(001) SnGe2 surface (space group Imma), hydrogen-terminated film, 6.0 Å thick
functional: r2SCAN+rVV10
electron affinity χ: 3.61 eV

Ti2C (space group I41/amd), Fe substituting for Ti, 1 in 16
functional: DFT (PBEsol)
a-axis lattice constant: 6.003 angstrom
c-axis length: 8.475 angstrom
average distance from the dopant site to its 3 nearest neighbors: 1.937 angstrom
ΔV/V (per-atom volumes): -2.244 %

Ta4VCrC4 (space group R-3m), neutral carbon-site vacancy (v_{C}) (next to 3 Ta and 3 V), relative to the pure elements, supercell of 40 atoms
functional: PET-OMat-S (machine-learned potential)
energy of formation: 1.49 eV

baddeleyite-type titanium dioxide (space group P21/c), iron incorporated on the titanium sublattice (Fe_{Ti}), 1 out of 16
functional: r2SCAN+rVV10
substitution energy E_sub: 6.66 eV

T′-La438, indium incorporated on the nickel sublattice (In_{Ni}) (site 2 of 2), 1 out of 6
functional: DFT (PBEsol)
density of states within about 0.4 eV of the Fermi energy: 0.209 states/eV per atom
spin polarization near the Fermi level: -23.04 %
cell spin magnetic moment: 1.113 μ_B
largest on-site spin moment: 0.713 μ_B

TiNbO4 (space group Pmma), (100) surface, 7.8 Å film
functional: r2SCAN+D3(BJ)
remark: doubtful: it includes the strain energy of another functional's geometry
surface energy per unit area: 0.63 J/m^2

Ca5Ge3 (space group I4/mcm), neutral interstitial helium atom (He_{i}), 32-atom supercell
functional: OFR2
remark: doubtful: the average over energy may be far from the value at the Fermi level itself, and can even change the other way
density of states within about 0.4 eV of the Fermi energy: 0.454 states/eV per atom

Ca2Pd3Al4Ge (space group P-4m2), yttrium incorporated on the calcium sublattice (Y_{Ca}), 1 out of 8
functional: r2SCAN+rVV10+SOC
remark: doubtful: it includes the strain energy of another functional's geometry
substitution energy E_sub: -0.60 eV

Pt2Ni6Ge3Si5 (space group Pm)
functional: DFT (PBEsol)
density of states within about 0.4 eV of the Fermi energy: 0.312 states/eV per atom

FeCo6Ge (space group P-6m2), neutral Fe-on-Co antisite (site 1 of 2), 24-atom cell
functional: r2SCAN+rVV10
remark: doubtful: the cells may differ in a second way, such as a distortion that only some of them made, so their differences needn't come from the stated change
density of states within about 0.4 eV of the Fermi energy: 0.843 states/eV per atom
spin polarization near the Fermi level: -63.06 %

skippenite (Bi2Se2Te) (space group R-3m), carbon incorporated on the selenium sublattice (C_{Se}), 1 out of 14
functional: r2SCAN+D3(BJ)-ATM
remark: doubtful: the moment doesn't fit the electron count, so bands are partly filled on this k-mesh
cell spin magnetic moment: 1.778 μ_B
largest on-site spin moment: 0.724 μ_B

FeCo7Ni4 (space group Cm), manganese incorporated on the nickel sublattice (Mn_{Ni}) (next to 3 Co, 2 Fe and 7 Ni), 1 out of 12
functional: DFT (PBEsol)
density of states within about 0.4 eV of the Fermi energy: 1.151 states/eV per atom
spin polarization near the Fermi level: -47.99 %
cell spin magnetic moment: 51.46 μ_B
largest on-site spin moment: 2.779 μ_B

ZrVCu2Ge4 (space group P4mm), gallium incorporated on the germanium sublattice (Ga_{Ge}) (next to 4 Cu and 4 V), 1 out of 16
functional: DFT (PBEsol)
substitution energy E_sub: -0.02 eV

(001) CsTl4I5 surface (space group Immm), t_film = 12.5 Å
functional: DFT (r2SCAN)
VBM depth below vacuum: 5.47 eV

IrNiGe2Si2 (space group R-3m), neutral silicon antisite on the iridium site (Si_{Ir}), relative to the pure elements, supercell of 24 atoms
functional: r2SCAN+rVV10
energy of formation: 2.11 eV

MoSi2-type Ti2Pd (space group I4/mmm)
functional: MACE-MPA-0 (machine-learned potential)
ΔEf: -0.46 eV per atom